an adlayer of atomic Al on Pt(111) (1.29 nm² cell) was studied in rev-vdW-DF2, where its work function (0.8 per nm²) equals 5.46 eV, its mean Bader charge per adsorbate (0.8 per nm²) equals 1.44 e, its work function (2.3 per nm²) equals 4.89 eV, its mean Bader charge per adsorbate (2.3 per nm²) equals 1.36 e, its work function (4.7 per nm²) equals 4.48 eV and its mean Bader charge per adsorbate (4.7 per nm²) equals 1.50 e. Within RPBE//r²SCAN+rVV10, initially unpassivated NiAl(110) with oxygen adsorbed to an areal density of 17.3 atoms/nm² (0.92 nm² cell) (remark: a rebuilt layer, which a real surface needn't reach; r2SCAN+rVV10 missed its lab check on level shifts; r2SCAN+rVV10's magnetism here may be an artefact) is found to have a work function of 5.85 eV and a change in work function from the unmodified surface of 1.23 eV. A free-standing 0.63 nm diameter [110] nanowire of Rh (space group Fm-3m) (6 atoms per repeat) was studied in PBEsol on rescaled r²SCAN geometries (remark: this method missed its lab check on elements' work functions), where its work function equals 4.83 eV. an adsorbed layer of ethylbenzene (PhEt) molecules on the (0001) face of Ru (1.02 nm² cell, PhEt: ethylbenzene) was studied in rev-vdW-DF2, where its work function (1.0 per nm²) equals 4.12 eV, its mean Bader charge per adsorbate (1.0 per nm²) equals -0.36 e, its work function (2.0 per nm²) equals 3.59 eV, its mean Bader charge per adsorbate (2.0 per nm²) equals -0.50 e, its work function (2.9 per nm²) equals 3.42 eV and its mean Bader charge per adsorbate (2.9 per nm²) equals -0.57 e. Cl/O/Mo(110) (3.6 Cl nm⁻² adsorbed after ½ ML O in threefold hollows with 2×1 order) (1.12 nm² cell) was studied in rev-vdW-DF2//r²SCAN+rVV10 (remark: a rebuilt layer, which a real surface needn't reach; r2SCAN+rVV10 missed its lab check on level shifts), where its work function equals 5.38 eV and its change in work function from the unmodified surface equals 0.05 eV. Co adatom on free-standing graphene with a tetravacancy (one C and its three nearest neighbours removed) (where it lands, in a periodic sheet of 68 atoms) was studied in r²SCAN+rVV10, where its work function (on the atom's side) equals 4.48 eV. Within RPBE//r²SCAN+rVV10, initially clean Al(111) after adsorption of 10.9 O atoms per nm² (0.83 nm² cell) (remark: r2SCAN+rVV10 missed its lab check on level shifts) is found to have a work function of 4.32 eV and a change in work function from the unmodified surface of 0.30 eV. An isolated [110] nanowire with a diameter of 1.52 nm, made of AlRh (space group No. 221) (58 atoms per repeat, as Al29Rh29) was studied in DFT-r2SCAN (remark: this method missed its lab check on elements' work functions; magnetic here, unlike the bulk, perhaps spuriously), where its work function equals 4.18 eV. Within rev-vdW-DF2//r²SCAN+rVV10, initially clean Cu(110) after adsorption of 22.3 H atoms per nm² (0.72 nm² cell) (remark: r2SCAN+rVV10 missed its lab check on level shifts) is found to have a work function of 5.80 eV and a change in work function from the unmodified surface of 1.07 eV. adsorbed layer of F atoms on Al/Co-terminated CoAl(110) (0.91 nm² cell) was studied in rev-vdW-DF2 (remark: lies above a mixture of thinner and denser layers in rev-vdW-DF2), where its work function (6.6 per nm²) equals 5.15 eV and its mean Bader charge per adsorbate (6.6 per nm²) equals -0.89 e. Within RPBE on rescaled r²SCAN geometries, an unsupported (111) film with a thickness of 3.02 nm, made of W (space group No. 229) (33 atomic layers) (remark: this method missed its lab check on elements' work functions) is found to have a work function of 4.04 eV. Within DFT-r2SCAN, an isolated [001] nanowire with a diameter of 0.44 nm, made of WSi2 (space group No. 139) (9 atoms per repeat, as W3Si6) (remark: this method missed its lab check on elements' work functions; partly reconstructed from the ideal cut; magnetic here, unlike the bulk, perhaps spuriously) is found to have a work function of 4.28 eV.